When an antiparallel bilayer of GaSe-type AlSe in AbbA BaaB stacking (sites lettered from the bottom, anions in capitals) is calculated with r2SCAN+rVV10, the vertical distance between the nearest atomic planes of adjacent layers is 3.388 Å, the interlayer C-mode frequency (rigid-layer approximation) is 14.1 cm^-1 and the interlayer breathing frequency ω_LB in the rigid-layer model is 29.4 cm^-1. When an antiparallel-oriented AlSe-on-HfSe2 heterobilayer (GaSe-type AlSe), AbC-AccA (sites lettered from the bottom, anions in capitals, strained to a common lattice) is calculated with rev-vdW-DF2 (remark: not checked against measurements; sensitive to the choice of valence shells), the vertical distance between the nearest atomic planes of adjacent layers is 3.148 Å. We ran optB86b-vdW on a HfSSe monolayer on a GaSe monolayer in AbbA BcA stacking, with HfSSe ordered S-Hf-Se from the bottom (sites lettered from the bottom, anions in capitals, strained to a common lattice) (remark: not checked against measurements; sensitive to the choice of valence shells) and found that its vertical distance between the nearest atomic planes of adjacent layers is 3.106 Å. When a bilayer of GaSe-type Ga2SSe (S-Ga-Ga-Se from the bottom) on GaSe in AbbA BaaB stacking (sites lettered from the bottom, anions in capitals, strained to a common lattice) is calculated with optB86b-vdW (remark: not checked against measurements; sensitive to the choice of valence shells), the vertical distance between the nearest atomic planes of adjacent layers is 3.197 Å.